{"compound": "Ti₂LaRbO₆", "space_group": "Amm2, no. 38", "method": "DFT (r2SCAN)", "enthalpy of formation [eV/atom]": -3.30}
{"compound": "GaZnKAs₂", "space_group": "P3m1, no. 156", "method": "DFT (r2SCAN)", "enthalpy of formation [eV/atom]": -0.52}
{"compound": "GaAgP₂S₆", "space_group": "P2/c, no. 13", "method": "r²SCAN+rVV10", "enthalpy of formation [eV/atom]": -0.40}
{"compound": "ordered Be₃As₁.₅P₀.₅", "space_group": "C2, no. 5", "method": "diffusion Monte Carlo on cohesion (with LDA's fixed nodes)", "E_coh (DMC) [eV/atom]": 3.40}